Q: What does r2SCAN on HSE06 geometries give for ruthenium at an interstitial site in monoclinic HfO₂ (charge -1, spin 1/2, about C1 symmetry, nucleus: Ru with 4 O at 2.04 to 2.28 Å and 5 Hf at 2.59 to 2.76 Å, part of the defect and with the most spin) (remark: not checked against measurements; this charge is never the stable one)?
A: The quadrupolar coupling constant of ruthenium-101 is 197 MHz.